Computed values

r2SCAN with spin–orbit coupling predicts that LiMgAuSn in F4̄3m (structure optimized with r2SCAN) (remark: the lattice has imaginary phonons at 295 K in one or more functionals) has a ρλ at constant λ of 34.3 ×10⁻¹⁶ Ω m².